When tetragonal BaFCl (P4/nmm) is calculated with PBE+D3, the electron band mass is 0.63 m_0. We ran r2SCAN+SOC on trigonal Pb₂CdSeTe₂ (P3̄m1) (remark: doubtful: the gap is so narrow that the bands may be inverted) and found that its electron band mass is 0.20 m_0. When LuTaO4 (I-4m2) is calculated with PBE (remark: doubtful), the electron band mass is 0.49 m_0. We ran r2SCAN+D3(BJ) on Ba3B2N4 (P212121) (+2.4% biaxial strain in the (001) plane) and found that its electron band mass is 1.70 m_0. When orthorhombic Sn₃SiO₈ (Immm) is calculated with PBE, the electron band mass is 0.21 m_0. We ran PBEsol on GeSi2S6 (C222) and found that its electron band mass is 0.39 m_0. When GeBi3SbTe7 (P3m1) is calculated with LDA, the electron band mass is 0.13 m_0. We ran PBE on rhombohedral TiSi₃O₈ (R3m) (strained +2.25% in shear between [0001] and [11̄00]) (remark: doubtful) and found that its electron band mass is 4.29 m_0. We ran PBE+D3 on Al3P2As (P3m1) (+2.25% shear strain between [11-20] and [1-100]) (remark: doubtful) and found that its electron band mass is 0.33 m_0. When hexagonal Al₂SeS (P6̄m2) is calculated with LDA, the electron band mass is 0.67 m_0. We ran r2SCAN+D3(BJ) on hexagonal GaB₅N₆ (P6̄2m) (biaxially strained by -0.8% in the (112̄0) plane) (remark: doubtful) and found that its electron band mass is 0.70 m_0. When trigonal indium gallium phosphide In₅GaP₆ (P3m1) is calculated with PBEsol, the electron band mass is 0.06 m_0. When rock-salt TlCl (Fm-3m) is calculated with AM05, the electron band mass is 0.33 m_0. In experiments on TlCl (Pm-3m), the electron mass is 0.56 m_e (polaron mass, cyclotron resonance). When rhombohedral ZnSiN₂ (R3m) (under an applied pressure of 10 GPa) is calculated with PBE+D3(BJ), the electron band mass is 0.44 m_0. We ran PBE on a sheet of MnBiSbTe4 (+3.6% biaxial strain in its plane) (remark: doubtful: the gap is so narrow that the bands may be inverted) and found that its electron band mass is 0.10 m_0. We ran mBJ on trigonal Zn₄GeSiO₈ (P3m1) and found that its electron band mass is 0.41 m_0.